Calculated properties

Task: estimate the LDA result for InSc3Y4N8 (space group Imm2).
Answer: computed highest occupied to lowest unoccupied eigenvalue gap 0.190 eV

Q: What does HSE06 give for GaAl3As2Sb2 (space group Cm)?
A: The V/N is 26.0 Å^3/atom.

Task: estimate the r2SCAN+rVV10 result for the (001) surface of powellite (MoCaO4) (film thickness 11.3 Å) (remark: doubtful: it includes the strain energy of another functional's geometry).
Answer: surface energy 0.72 J m-2

Q: What does HSE06+D3(BJ) give for an Au atom occupying an In lattice site in β-InSe (on 1 of 16 sublattice sites) (remark: doubtful)?
A: The substitutional energy is 2.46 eV.

Q: What does SCAN give for a neutral Se-on-C antisite in AlHf4C2Se (space group P-6m2) (32-atom supercell, elemental reference states) (remark: doubtful: it includes the strain energy of another functional's geometry)?
A: The defect formation enthalpy ΔHf is 2.15 eV.

Task: estimate the evGW@r2SCAN result for a neutral Te-on-I antisite in BiTeO3I (space group P21/c) (24-atom cell).
Answer: computed highest occupied to lowest unoccupied eigenvalue gap 2.033 eV

Q: What does SOGGA give for the (100) SnAg2BeTe4 surface (space group I-42m) (film thickness 15.1 Å)?
A: The ionization potential (IP) is 4.73 eV.

Task: estimate the LDA result for the (010) surface of CsPbAs (space group R3m) (19.6 Å film).
Answer: ionization potential (IP) 2.98 eV

Q: What does HSE06 give for Al3GaIn2P6 (space group P3m1)?
A: The computed max. energy gap near EF is 1.882 eV and the computed highest occupied to lowest unoccupied eigenvalue gap is 1.882 eV.

Q: What does vdW-DF-cx give for a neutral Pd-on-Ge antisite in Ca3PdGa3Ge2 (space group P31m) (54-atom cell, from the pure elements) (remark: doubtful: it includes the strain energy of another functional's geometry)?
A: The defect formation enthalpy ΔHf is -0.16 eV.

Task: estimate the rMS-RPBEl result for Sc3RuRh2Ga3 (space group P-62m).
Answer: electronic DOS in a window of about ±0.4 eV centered on the Fermi energy 0.688 states/eV per atom

Task: estimate the N12 result for Ru4FeGa5 (space group P4/mmm).
Answer: electronic DOS in a window of about ±0.2 eV centered on the Fermi energy 0.922 states/eV per atom, spin polarisation near the Fermi level -18.88 % and largest on-site spin moment 0.999 μ_B

Task: estimate the r2SCAN result for In5PdCa (space group P4/mmm).
Answer: electronic DOS in a window of about ±0.4 eV centered on the Fermi energy 0.329 states/eV per atom

Q: What does PBEsol give for Pt4Fe3Ti2 (space group C2/m)?
A: The minimum distance between any two atoms is 2.626 Å.

Task: estimate the r2SCAN+D3(BJ) result for a neutral Pt-on-Mg antisite (site 1 of 2) in AlPt5Mg4 (space group P4/mmm) (calculated in a cell of 40 atoms).
Answer: electronic DOS in a window of about ±0.4 eV centered on the Fermi energy 0.277 states/eV per atom

Task: estimate the PBEsol result for Cu2GeSeTe2 (space group Cmc21) (remark: doubtful: it relaxed to a cell whose proportions differ from the given one's by over 8%).
Answer: electronic DOS in a window of about ±0.4 eV centered on the Fermi energy 0.314 states/eV per atom

Q: What does PBEsol give for the (11-20) rhombohedral BiBaO3 surface (film thickness 12.4 Å)?
A: The ionization potential (IP) is 4.97 eV.

Q: What does HSEsol give for the (010) HgAgSI surface (space group P212121) (film thickness 7.6 Å)?
A: The ionization potential (IP) is 6.54 eV.

Task: estimate the BEEF-vdW result for the (100) Co3RhMn4 surface (space group I4/mmm) (film thickness 6.1 Å).
Answer: vacuum work function 4.80 eV

Q: What does WC give for SrSiBi2O8 (space group P-3)?
A: The V/N is 13.7 Å^3/atom.

Q: What does PBEsol+SOC give for a neutral Cl vacancy in LiRbTeCl6 (space group P312) (calculated in a cell of 27 atoms)?
A: The total spin moment ms of the cell is 0.985 μ_B, the largest on-site spin moment is 0.354 μ_B and the magnitude of the largest atomic orbital magnetic moment is 0.029 μ_B.

Task: estimate the LDA result for an Au atom occupying an Ag lattice site in AgCo4Ta (space group F-43m) (on 1 of 4 sublattice sites) (remark: doubtful: it includes the strain energy of another functional's geometry).
Answer: substitutional energy -0.57 eV

Q: What does HSE06 give for a Ta atom occupying a Ti lattice site in RuTi2 (space group I4/mmm) (on 1 of 18 sublattice sites)?
A: The substitutional energy is -0.05 eV.

Q: What does r2SCAN give for Pt12VTa3 (space group Fmm2)?
A: The electronic DOS in a window of about ±0.4 eV centered on the Fermi energy is 0.599 states/eV per atom and the mixing energy relative to VPt3 and TaPt3 in the Pmmn structure is 3.699 meV atom⁻¹.

Task: estimate the r2SCAN result for BiScS2 (space group C2/c).
Answer: incompressibility 66 GPa

Q: What does LDA give for AlCu2Co2 (space group I4/mmm) (remark: without LO-TO splitting)?
A: The highest Γ-point phonon frequency is 338 cm-1.

Task: estimate the PBEsol result for neutral H in an interstitial position in Y3Sb (space group P1) (32-atom supercell, Y-rich conditions).
Answer: defect formation enthalpy ΔHf -1.15 eV

Q: What does r2SCAN-L give for neutral interstitial C in Al2Zr3HfC2 (space group P3m1) (32-atom supercell, elemental reference states)?
A: The defect formation enthalpy ΔHf is 0.85 eV.

Task: estimate the WC result for the (100) Li2RbF3 surface (space group I4/mmm) (film thickness 5.8 Å).
Answer: surface energy 0.47 J m-2

Task: estimate the r2SCAN result for the (010) Ir5WTi6 surface (space group Cmmm) (film thickness 12.9 Å).
Answer: vacuum work function 4.54 eV

Q: What does HSE06 give for the (010) Zn2HgTe3 surface (space group Imm2) (film thickness 19.7 Å)?
A: The computed minimum vertical band gap is 1.589 eV.

Q: What does HSE06 give for Al4Ga3Ba2Si (space group P-4m2)?
A: The computed E_gap is 0.00 eV.